Simulation summary

formula  system  theory  remark  result
amorphous SiCN:H dielectric whose H atomic fraction is 39% (represented by Si36N22C28H54)  one CH4 molecule, diffusion bottleneck in a single cell, its center 1.97 Å from the closest atom of the guest-free glass, closest contact d(H···H) = 1.91 Å  PBE0-D3(BJ) on r²SCAN+rVV10 geometries  not checked against measurements; the glass is a bond-switching model; one of the path's saddles is unconfirmed, so the barrier may be too low  barrier to permeation (highest point of the easiest path through the glass, relative to the free gas) 0.52 eV; barrier to diffusion (highest point of the easiest path through the glass, relative to the lowest site) 0.77 eV
organosilicate glass (SiCOH) with one methyl group to three Si (modelled as Si30C10O55H30)  one NO molecule, at one cell's bottleneck, centred 2.06 Å from the nearest atom of the undisturbed glass, closest contact N to H 2.42 Å  r²SCAN+rVV10  not checked against measurements; the glass is a bond-switching model; the search can miss sites where the gas takes an electron or reacts; the gas only turns or shifts at the saddle; the top is approximate, as no saddle converged  barrier to permeation (highest point of the easiest path through the glass, relative to the free gas) 0.17 eV; barrier to diffusion (highest point of the easiest path through the glass, relative to the lowest site) 0.45 eV; zero-point correction to the barrier to permeation 0.04 eV
H-free amorphous silicon oxycarbide with 9 at.% C (Si42C10O64 model)  one NH3 molecule, at one cell's limiting aperture, a ring window of 9 Si, 2 C and 7 O atoms, centered 1.57 Å from the closest atom of the undeformed glass, nearest contact H–O 1.70 Å  rev-vdW-DF2 on r²SCAN+rVV10 geometries  not checked against measurements; the glass is a bond-switching model; for the intact gas, which may also react with the glass  barrier to permeation (highest point of the easiest path through the glass, relative to the free gas) 1.86 eV; barrier to diffusion (highest point of the easiest path through the glass, relative to the lowest site) 2.67 eV
a-Nb2O5  one Ne atom, bottleneck of one cell, ring = 5 Nb + 5 O, d(bottleneck center–nearest atom) = 2.02 Å in the unperturbed host, guest–host d_min = 2.32 Å for Ne···O  r²SCAN+rVV10  not checked against measurements; a learned potential made the glass; the top is approximate, as no saddle converged  barrier to permeation (highest point of the easiest path through the glass, relative to the free gas) 1.02 eV; barrier to diffusion (highest point of the easiest path through the glass, relative to the lowest site) 1.12 eV; zero-point correction to the barrier to permeation 0.04 eV
reduced-density amorphous SiO2  one Xe atom, bottleneck of one cell, ring = 8 Si + 8 O, d(bottleneck center–nearest atom) = 2.7 Å in the unperturbed host, guest–host d_min = 3.03 Å for Xe···O  rev-vdW-DF2 on r²SCAN+rVV10 geometries  not checked against measurements; the glass is a bond-switching model  barrier to permeation (highest point of the easiest path through the glass, relative to the free gas) 0.50 eV; barrier to diffusion (highest point of the easiest path through the glass, relative to the lowest site) 0.86 eV
a-SiN:H with 20 at.% H (Si44N62H26 model)  one H2 molecule, at the bottleneck of one simulation cell, in a ring of 10 Si and 10 N, centered 1.52 Å from the nearest atom of the unperturbed glass, shortest contact H–H 1.73 Å  r²SCAN on r²SCAN+rVV10 geometries  not checked against measurements; the glass is a bond-switching model  barrier to permeation (highest point of the easiest path through the glass, relative to the free gas) 0.70 eV; barrier to diffusion (highest point of the easiest path through the glass, relative to the lowest site) 0.67 eV
SiO2 glass with six Si atoms per OH group (represented by Si36O75H6)  one CH4 molecule, bottleneck of one cell, ring = 10 Si + 10 O, d(bottleneck center–nearest atom) = 2.37 Å in the unperturbed host, guest–host d_min = 2.02 Å for H···O  r²SCAN on r²SCAN+rVV10 geometries  not checked against measurements; the glass is a bond-switching model  barrier to permeation (highest point of the easiest path through the glass, relative to the free gas) 1.04 eV; barrier to diffusion (highest point of the easiest path through the glass, relative to the lowest site) 1.16 eV
a-AlN  one He atom, in one cell's bottleneck window, ringed by 4 aluminum and 4 nitrogen atoms, centered 1.69 Å from the nearest atom of the unperturbed matrix, closest approach 1.82 Å between helium and aluminum  r²SCAN on r²SCAN+rVV10 geometries  not checked against measurements; a learned potential made the glass  barrier to permeation (highest point of the easiest path through the glass, relative to the free gas) 2.23 eV; barrier to diffusion (highest point of the easiest path through the glass, relative to the lowest site) 1.58 eV
hydrogenated amorphous carbon (a-C:H, 36 at.% H, C96H54 cell)  one NO molecule, passing through the 26-membered carbon ring at one cell's bottleneck, centered 1.38 Å from the nearest atom of the glass before gas insertion, closest approach N to H 1.56 Å  r²SCAN+rVV10  not checked against measurements; the glass is a bond-switching model; the search can miss sites where the gas takes an electron or reacts; the barrier is only a lower bound for its path  barrier to permeation (highest point of the easiest path through the glass, relative to the free gas) 1.48 eV; barrier to diffusion (highest point of the easiest path through the glass, relative to the lowest site) 1.87 eV; zero-point correction to the barrier to permeation 0.06 eV
amorphous SiBCN (hydrogen content 8 at.%, cell composition Si28B24N54C8H10)  one Kr atom, at one cell's bottleneck, in a ring of 5 Si, 2 B, 2 C and 5 N atoms, centred 1.85 Å from the nearest atom of the undisturbed glass, closest contact Kr to B 2.52 Å  r²SCAN on r²SCAN+rVV10 geometries  not checked against measurements; the glass is a bond-switching model  barrier to permeation (highest point of the easiest path through the glass, relative to the free gas) 2.34 eV; barrier to diffusion (highest point of the easiest path through the glass, relative to the lowest site) 2.50 eV
a-InGaZnO4  one He atom, at one cell's bottleneck, in a ring of 1 Ga, 1 In, 2 Zn and 4 O atoms, centred 1.58 Å from the nearest atom of the undisturbed glass, closest contact He to Zn 1.85 Å  r²SCAN on r²SCAN+rVV10 geometries  not checked against measurements; a learned potential made the glass  barrier to permeation (highest point of the easiest path through the glass, relative to the free gas) 1.64 eV; barrier to diffusion (highest point of the easiest path through the glass, relative to the lowest site) 1.32 eV
PSG with a 1:8 P:Si atomic ratio (modeled as Si32P4O74)  one NO molecule, at one cell's limiting aperture, a ring window of 7 Si, 2 P and 9 O atoms, centered 1.5 Å from the closest atom of the undeformed glass, nearest contact N–O 2.16 Å  rev-vdW-DF2 on r²SCAN+rVV10 geometries  not checked against measurements; the glass is a bond-switching model; the search can miss sites where the gas takes an electron or reacts  barrier to permeation (highest point of the easiest path through the glass, relative to the free gas) 0.87 eV; barrier to diffusion (highest point of the easiest path through the glass, relative to the lowest site) 1.13 eV
porous organosilicate glass (SiCOH) with two methyl groups to three Si (modelled as Si27C18O45H54)  one H2O molecule, at one cell's bottleneck, centred 2.4 Å from the nearest atom of the undisturbed glass, closest contact H to H 2.32 Å  PBE0-D3(BJ) on r²SCAN+rVV10 geometries  the same calculation in r2SCAN+rVV10 missed its lab check on average over such films; the glass is a bond-switching model; one of the path's saddles is unconfirmed, so the barrier may be too low; a lower path may be missing  barrier to permeation (highest point of the easiest path through the glass, relative to the free gas) -0.19 eV; barrier to diffusion (highest point of the easiest path through the glass, relative to the lowest site) 0.27 eV
amorphous SiOCN (hydrogen content 11 at.%, cell composition Si40O40N18C10H14)  one CO2 molecule, bottleneck of a single cell, ring of 10 Si + 3 C + 7 O, center 1.48 Å from nearest unperturbed host atom, min. contact O–H 2.06 Å  rev-vdW-DF2 on r²SCAN+rVV10 geometries  not checked against measurements; the glass is a bond-switching model; for the intact gas, which may also react with the glass  barrier to permeation (highest point of the easiest path through the glass, relative to the free gas) 0.76 eV; barrier to diffusion (highest point of the easiest path through the glass, relative to the lowest site) 1.26 eV
fluorosilicate glass (SiOF) with 7% F (modelled as Si36F8O68)  one Ne atom, at one cell's bottleneck, in a ring of 8 Si and 8 O atoms, centred 2.38 Å from the nearest atom of the undisturbed glass, closest contact Ne to O 2.58 Å  PBE0-D3(BJ) on r²SCAN+rVV10 geometries  not checked against measurements; the glass is a bond-switching model  barrier to permeation (highest point of the easiest path through the glass, relative to the free gas) 0.16 eV; barrier to diffusion (highest point of the easiest path through the glass, relative to the lowest site) 0.23 eV
hydrogenated amorphous silicon carbonitride (SiCN:H) with 21% H (modelled as Si46N32C26H28)  one CO2 molecule  r²SCAN+rVV10  not checked against measurements; the glass is a bond-switching model; for the intact gas, which may also react with the glass; may be too low, as a cell with no path isn't counted; in some cells the gas reacts beyond the saddle  barrier to permeation (highest point of the easiest path through the glass, relative to the free gas, median over 2 cells) 1.25 eV; barrier to permeation with zero-point energy (highest point of the easiest path through the glass, relative to the free gas, median over 2 cells) 1.29 eV; barrier to diffusion (highest point of the easiest path through the glass, relative to the lowest site, median over 2 cells) 1.26 eV; barrier to diffusion with zero-point energy (highest point of the easiest path through the glass, relative to the lowest site, median over 2 cells) 1.26 eV
Si32C16O48H32 model of organosilicate glass (SiCOH) in which one bridge in four is CH2  one HCl molecule, at one cell's limiting aperture, a ring window of 9 Si, 3 C and 6 O atoms, centered 2.11 Å from the closest atom of the undeformed glass, nearest contact H–O 1.87 Å  r²SCAN on r²SCAN+rVV10 geometries  not checked against measurements; the glass is a bond-switching model; the top is approximate, as no saddle converged  barrier to permeation (highest point of the easiest path through the glass, relative to the free gas) 0.91 eV; barrier to diffusion (highest point of the easiest path through the glass, relative to the lowest site) 1.13 eV
a-ZrO2  one N2 molecule, single-cell bottleneck, center-to-nearest-atom distance 1.51 Å in the pristine glass, closest approach 2.03 Å between N and O  rev-vdW-DF2 on r²SCAN+rVV10 geometries  not checked against measurements; a learned potential made the glass; for the intact gas, which may also react with the glass; one of the path's saddles is unconfirmed, so the barrier may be too low; a lower path may be missing  barrier to permeation (highest point of the easiest path through the glass, relative to the free gas) 4.91 eV; barrier to diffusion (highest point of the easiest path through the glass, relative to the lowest site) 3.21 eV
BPSG dielectric containing three boron and two phosphorus atoms per 14 silicon atoms (represented by Si28B6P4O75)  one Xe atom, bottleneck of one simulation box, ring composition Si7B1O8, nearest atom of the unperturbed glass 1.62 Å from the center, minimum guest–host separation r(Xe···B) = 2.68 Å  rev-vdW-DF2 on r²SCAN+rVV10 geometries  not checked against measurements; the glass is a bond-switching model  barrier to permeation (highest point of the easiest path through the glass, relative to the free gas) 2.99 eV; barrier to diffusion (highest point of the easiest path through the glass, relative to the lowest site) 3.21 eV
amorphous Si2N2O  one N2 molecule, at one cell's bottleneck, in a ring of 6 Si, 5 N and 1 O atoms, centred 1.88 Å from the nearest atom of the undisturbed glass, closest contact N to O 2.18 Å  PBE0-D3(BJ) on r²SCAN+rVV10 geometries  not checked against measurements; a learned potential made the glass; for the intact gas, which may also react with the glass  barrier to permeation (highest point of the easiest path through the glass, relative to the free gas) 3.13 eV; barrier to diffusion (highest point of the easiest path through the glass, relative to the lowest site) 3.46 eV
a-Si4O5N2  one HF molecule  rev-vdW-DF2 on r²SCAN+rVV10 geometries  not checked against measurements; a learned potential made the glass; for the intact gas, which may also react with the glass; in some cells the gas reacts beyond the saddle, or one of the path's saddles is unconfirmed, so the barrier may be too low, or the top is approximate, as no saddle converged  barrier to permeation (highest point of the easiest path through the glass, relative to the free gas, median over 5 cells) 0.58 eV; barrier to diffusion (highest point of the easiest path through the glass, relative to the lowest site, median over 5 cells) 1.09 eV